Calculations on K2MoCl6 (C2/m) with r2SCAN+U+rVV10 yield a net moment of 0.0 μB per atom.

With DFT (r2SCAN), we obtain for Cs$_2$LiOsO$_6$ (Fmm2) a net moment of 0.0 μB per atom.

With r2SCAN+rVV10, we obtain for brucite-type Co(OH)$_2$ a net moment of 0.0 μB per atom.

Calculations on CsBaPaZrO$_6$ (F-43m) with DFT (r2SCAN) yield a net moment of 0.0 μB per atom.

Calculations on La$_2$MgRuO$_6$ (R-3) with DFT (r2SCAN) yield a net moment of 0.2 μB per atom.

Calculations on ThAuGa (P6$_3$mc) with DFT (r2SCAN) yield a net moment of 0.0 μB per atom.

Calculations on PCl$_7$ (P-42$_1$m) with r2SCAN+D4 yield a net moment of 0.0 μB per atom.

Calculations on BiAs$_3$Te$_6$ (R-3m) with r2SCAN+rVV10 yield a net moment of 0.0 μB per atom.

With r2SCANh, we obtain for NaInF$_4$ (I4$_1$/amd) a net moment of 0.0 μB per atom.

With DFT-PBE, we obtain for Mn2Al3Si (C2) a net moment of 0.2 μB per atom.

With HSEsol, we obtain for LaCu(CN$_2$)S (Cmcm) a net moment of 0.0 μB per atom.

With r2SCAN+rVV10, we obtain for La3TiBi5 (P63/mcm) a net moment of 0.0 μB per atom.

Calculations on La3W2N7 (Fmm2) with r2SCANh yield a net moment of 0.0 μB per atom.

Calculations on RbHgAuI$_6$ (I-4m2) with HSEsol yield a net moment of 0.0 μB per atom.

Calculations on Cs2Si2O3S2 (Cmc21) with r2SCAN+rVV10 yield a net moment of 0.0 μB per atom.

Calculations on Cs$_2$Nb$_2$O$_3$N$_2$ (C2/m) with DFT (r2SCAN) yield a net moment of 0.0 μB per atom.

Calculations on SnSe2 (P-3m1) with DFT-PBE yield a net moment of 0.0 μB per atom.

With DFT (r2SCAN), we obtain for Cs$_2$PdClF$_5$ (I4mm) a net moment of 0.0 μB per atom.

Calculations on NaYSi2O4(OH)4 (P1) with r2SCAN+rVV10 yield a net moment of 0.0 μB per atom.

With hybrid DFT (HSE06), we obtain for Na$_3$SeS$_2$ (P-62m) a net moment of 0.0 μB per atom.

With DFT (r2SCAN), we obtain for Zr2NiPd (Amm2) a net moment of 0.0 μB per atom.

Calculations on BiGeTe$_3$ (R-3) with r2SCAN+rVV10 yield a net moment of 0.0 μB per atom.

With DFT-PBE, we obtain for Hg$_2$Ge$_2$B$_4$O$_{11}$ (P1) a net moment of 0.0 μB per atom.

With DFT-PBE, we obtain for Cs$_2$SrI$_6$ (P4/mnc) a net moment of 0.0 μB per atom.

Calculations on Cr$_2$TiS$_4$ (Cm) with DFT (r2SCAN) (remark: the magnetic order is undecided) yield a net moment of 0.3 μB per atom.

With DFT (r2SCAN), we obtain for Th3N4 (R-3m) a net moment of 0.0 μB per atom.

With r2SCAN+rVV10, we obtain for Cs2AuBrCl6 (C2/m) a net moment of 0.0 μB per atom.

Calculations on MnCr$_3$Te$_6$ (R-3) with DFT-PBE yield a net moment of 1.3 μB per atom.

Calculations on CaMn4O8 (C2/m) with r2SCANh yield a net moment of 0.0 μB per atom.

With hybrid DFT (HSE06), we obtain for ZnAl$_3$ZrN$_5$ (R3m) a net moment of 0.0 μB per atom.

With r2SCAN+U, we obtain for Y2FeSnO7 (Imma) a net moment of 0.4 μB per atom.

Calculations on Ni5SnSi4 (Cmc21) with DFT (r2SCAN) yield a net moment of 0.0 μB per atom.